Simulation summary

formula  symmetry  case  method  result
Sc2C3N6  C2/m  -  PET-OMAD-S (machine-learned potential)  elastic Debye temperature θD 661.2 K
cubic PtGe2 (platinum digermanide)  Fm-3m  -  RPA@r2SCAN  E_form -0.23 eV atom⁻¹
hexagonal BiSeCl (bismuth selenochloride)  P6_3mc  -  optPBE-vdW  cell volume per atom 31.2 Å³ per atom
ScHfN2  P4/mmm  -  r2SCAN-L  cell volume per atom 11.4 Å³ per atom
orthorhombic La2Y2Mg2AlGa  Pma2  2 + 2 superlattice  revTPSS  average DOS within approximately ±0.4 eV of the Fermi level 0.794 states/eV per atom
rhombohedral intermetallic NbIn  R-3m  -  HSE06  E_form 0.21 eV atom⁻¹
tetragonal intermetallic Fe3Pd4Ni  I4/mmm  -  PBEsol  bulk modulus K 199 GPa
TiTa  Pmmn  -  r2SCAN  cell volume per atom 17.6 Å³ per atom
Cr2TiTe2Se2  Cm  1 + 1 superlattice  HSE06  highest spin moment of any atom 3.568 Bohr magnetons
tetragonal Mn2FeIr2CoAl2  P-4m2  -  LDA  net magnetization 0.88 μB per atom
triclinic AgFeCl3I  P1  -  PBEsol  cell volume per atom 30.0 Å³ per atom
tetragonal chromium monoboride  I4_1/amd  -  PBEsol+DMFT  largest lasting magnetic moment of any d shell in the paramagnetic regime 0.160 Bohr magnetons; largest instantaneous d-electron local moment 1.861 Bohr magnetons; quasiparticle mass renormalisation 1.229
hexagonal intermetallic Mg4NiPdAl2  P-6m2  1 + 1 superlattice  EAM (force field)  modulus of rigidity (Hill average) 16.45 GPa; Young's modulus (Voigt–Reuss–Hill average) 45.46 GPa; highest Γ-point phonon frequency of the simulation cell 312.5 cm^-1; Hill-averaged Poisson ratio 0.382; vL (polycrystal) 5.057 km s⁻¹; aggregate shear-wave velocity VS 2.213 km s⁻¹
tetragonal PdPtSi (palladium platinum silicide)  P4/mmm  2 + 2 superlattice  PBEsol  average DOS within approximately ±0.4 eV of the Fermi level 0.329 states/eV per atom; modulus of rigidity (Hill average) 64.40 GPa; Young's modulus (Voigt–Reuss–Hill average) 174.9 GPa; Hill-averaged Poisson ratio 0.358; vL (polycrystal) 4.927 km s⁻¹; aggregate shear-wave velocity VS 2.316 km s⁻¹
orthorhombic TiWSi2O8  Pmm2  2 + 2 superlattice  PET-OMat-S (machine-learned potential)  cell volume per atom 9.8 Å³ per atom
orthorhombic intermetallic Pd5Pt5Ru2  Pmmm  1 + 1 superlattice  GAM  E_form 0.09 eV atom⁻¹